DFT results

tetragonal Sr$_{2}$CaMgF$_{8}$ in #139 by PBEsol (remark: doubtful: the cell and its end members may not have kept one structure) => E$_{mix}$ (ref. SrCaF$_{4}$ and SrMgF$_{4}$, both P4/mmm) 3.280 meV per atom